Calculated properties

Compound  Symmetry  Case  Functional  Remark  Result
rhombohedral Cs4RbCuSb2  #166  ε = +2% along [1-100], all other strain components zero  GGA-PBEsol  -  computed energy gap 0.6 eV
monoclinic Zn2Hf2GeO8  #12  -  r²SCAN  -  average of the 6 shortest interatomic distances from the Hf site 2.087 angstrom
hexagonal Sc3Ti3FeBiSb  #190  -  MVS  -  net magnetization 0.3 μB per atom
TiIrNi2Ge2  P4mm  -  r²SCAN  without LO-TO splitting  ω_max(Γ) 302 cm^-1
NiCu3Al  I4mm  -  EAM (force field)  doubtful: it relaxed to a cell whose proportions differ from the given one's by over 8%  C11 107.7 GPa; C12 114.0 GPa; C13 106.9 GPa; C33 122.1 GPa; C44 66.83 GPa
tetragonal BaYCo2O5  #123  AFM, alternating (001) planes  HSE  -  computed energy gap 0.0 eV
monoclinic K2Se5  #12  at 4 GPa  r²SCAN  -  computed minimum direct band gap 1.019 eV
WMoS4  Amm2  -  r²SCAN+rVV10  -  average volume per atom 18 Å3/atom